First-principles data

| formula | space group | method | lowest ω_opt(Γ) (< 0 if imaginary) [cm⁻¹] |
|---|---|---|---|
| tetragonal Sn3Fe4 | No. 139 | PET-OMat-S (machine-learned potential) | 42.59 |